Calculated properties

Compound, Symmetry, Case, Theory, Remark, Result
rocksalt NNb, -, Cu as a dilute alloying solute, r²SCAN, it replaces Nb, heat of solution at saturation 1.50 eV; change of volume -2.1 Å³ per solute atom
C15 Co2Ti, "Fd-3m, cubic", Si as a dilute alloying solute, r²SCAN, it replaces Co, heat of solution at saturation 0.54 eV; change of volume -0.6 Å³ per solute atom
BaAg2Sn2, I4/mmm, dilute Cu solute, r²SCAN, it replaces Ag, heat of solution at saturation 0.21 eV; change of volume -8.0 Å³ per solute atom
tetragonal B2Mn5Si, "I4/mcm, tetragonal", Au as a dilute alloying solute, r²SCAN, it replaces Si, heat of solution at saturation 2.88 eV; change of volume 16.0 Å³ per solute atom; solute moment 0.2 μB
orthorhombic Si4Y5, "Pnma, orthorhombic", Au as a dilute alloying solute, r²SCAN, it replaces Si, heat of solution at saturation 0.08 eV; change of volume 4.6 Å³ per solute atom
C54 TiSi2, Fddd, dilute Te solute, r²SCAN, it replaces Si, heat of solution at saturation 1.69 eV; change of volume 9.9 Å³ per solute atom
orthorhombic Ge2Mo, "Pnma, orthorhombic", Sb as a dilute alloying solute, r²SCAN, it replaces Ge, heat of solution at saturation 0.37 eV; change of volume 6.8 Å³ per solute atom
hexagonal Cu3Sn, "P63/mmc, hexagonal", Al as a dilute alloying solute, r²SCAN, it replaces Sn, heat of solution at saturation 0.12 eV; change of volume -7.2 Å³ per solute atom
hexagonal Ru7Ta, "P-6m2, hexagonal", Si as a dilute alloying solute, r²SCAN, it replaces Ru, heat of solution at saturation 0.91 eV; change of volume -1.0 Å³ per solute atom
purple plague (Al2Au), -, Mn as a dilute alloying solute, r²SCAN, it replaces Al, heat of solution at saturation 0.41 eV; change of volume 2.2 Å³ per solute atom; solute moment 4.1 μB
cubic CTi, -, Cu as a dilute alloying solute, r²SCAN, it replaces C, heat of solution at saturation 2.46 eV; change of volume 9.7 Å³ per solute atom; strongest binding with a neighbouring vacancy -0.09 eV
cubic Ir3La3O11, "Pn-3, cubic", Co as a dilute alloying solute, r²SCAN, it replaces Ir, heat of solution at saturation 0.29 eV; change of volume -5.5 Å³ per solute atom
AlB2-type ScB2, P6/mmm, dilute Te solute, r²SCAN, it replaces B, heat of solution at saturation 4.30 eV; change of volume 19.2 Å³ per solute atom; strongest binding with a neighbouring vacancy 2.72 eV
Fe2Si, P-3m1, dilute Te solute, r²SCAN, it replaces Si, heat of solution at saturation 3.23 eV; change of volume 10.5 Å³ per solute atom
Nb3VS6, P6322, dilute Al solute, r²SCAN, it replaces V, heat of solution at saturation -0.01 eV; change of volume -1.2 Å³ per solute atom
orthorhombic AuCaMg2, "Cmcm, orthorhombic", La as a dilute alloying solute, r²SCAN, it replaces Ca, heat of solution at saturation -0.01 eV; change of volume 1.9 Å³ per solute atom
Cu3Au-type Ni3Pt, -, S as a dilute alloying solute, r²SCAN, it replaces Pt, heat of solution at saturation 1.51 eV; change of volume -1.8 Å³ per solute atom; solute moment 0.1 μB
ε-NTi2, -, Mo as a dilute alloying solute, r²SCAN, it replaces Ti, heat of solution at saturation 1.05 eV; change of volume -0.5 Å³ per solute atom
hexagonal BLuNi4, "P6/mmm, hexagonal", Al as a dilute alloying solute, r²SCAN, it replaces Ni, heat of solution at saturation -0.31 eV; change of volume 3.8 Å³ per solute atom
orthorhombic Si11Y8, "Imm2, orthorhombic", Mo as a dilute alloying solute, r²SCAN, it replaces Si, heat of solution at saturation 1.62 eV; change of volume 1.1 Å³ per solute atom
tetragonal Te4Zr5, "I4/m, tetragonal", Si as a dilute alloying solute, r²SCAN, it replaces Te, heat of solution at saturation 1.69 eV; change of volume -2.4 Å³ per solute atom
EuZrSe3, Pnma, dilute Mn solute, r²SCAN, it replaces Zr, heat of solution at saturation 0.45 eV; change of volume -0.5 Å³ per solute atom; solute moment 4.3 μB
HfMnSb2, P-3m1, dilute Cu solute, r²SCAN, it replaces Mn, heat of solution at saturation 0.47 eV; change of volume -5.5 Å³ per solute atom
BaAu2, P6/mmm, dilute Cr solute, r²SCAN, it replaces Au, heat of solution at saturation 0.88 eV; change of volume 1.5 Å³ per solute atom; solute moment 3.9 μB